Computed values

1. 8-formula-unit SrTiO3 perovskite supercell with 4 Ca substituted for Sr, (001) layer, ε_biaxial = +1%, one quasi-random configuration, SG Pm, pseudocubic setting with a ≤ b: DFT-PBEsol (remark: not checked against measurements; the perovskite cell's tilts and polarity may come from its cation order; for one orientation of the dopants) average M–X–M angle between connected octahedra 160.1 °
2. perovskite compound SmScO3, stress-free Pnma crystal, a ≤ b ≤ c along the pseudocubic cell edges: DFT (LDA) (remark: not checked against measurements) average M–X–M angle between connected octahedra 143.2 °, greatest deviation of any interaxial angle from 90° 2.7 °
3. RP-structured Ca4Ti3O10, P21/c, zero stress, ideal RP cell axes, a ≤ b: DFT (LDA) (remark: not checked against measurements; the Ruddlesden-Popper cell can't hold tilts that may lower it) average M–X–M angle between connected octahedra 154.4 °, greatest deviation of any interaxial angle from 90° 0.8 °
4. 8-formula-unit SrTiO3 perovskite supercell with 2 Ca substituted for Sr, single quasirandom supercell optimized at zero stress, Pmm2, pseudocubic axes ordered a ≤ b ≤ c: r²SCAN+rVV10 (remark: not checked against measurements; the perovskite cell's tilts and polarity may come from its cation order) average M–X–M angle between connected octahedra 165.7 °